Computed values

1. clean (0001) face of Al2O3 in the alpha phase, F atom (bonded to W; one of 4 alike) of intact adsorbed WF6, adsorbed at an areal density of 0.73/nm²: PBEsol ΔSCF on r2SCAN+rVV10 geometries (remark: its lab check passed, but had no case like this; partly dissociated, with a bond stretched by over 18%; at best metastable, as a reacted form is lower; a bond of the surface opens; less sure, as electrons probably drifted into a level that the hole pulls down) binding energy Eb of the fluorine 1s level with respect to the vacuum level of the surface without adsorbates (calibrated to one measured line) 690.60 eV
2. α-cristobalite SiO2(101) surface with 4.9 single silanol groups per nm², F atom (bonded to Ge; accepting an H bond from O; one of 3 alike) of intact adsorbed GeF4, adsorbed at an areal density of 0.61/nm²: PBEsol ΔSCF on r2SCAN+rVV10 geometries (remark: its lab check passed, but had no case like this; at best metastable, as a reacted form is lower) binding energy Eb of the fluorine 1s level with respect to the vacuum level of the surface without adsorbates (calibrated to one measured line) 692.07 eV